DFT results

Formula; Space group; Theory; Heat of formation [eV/atom]; observed
CdVO3; #62; r²SCAN; -2.13; -
sodium orthovanadate; #31; r²SCAN; -2.34; Na3VO4 (phase not stated): formation enthalpy -420 kcal/mol (298 K)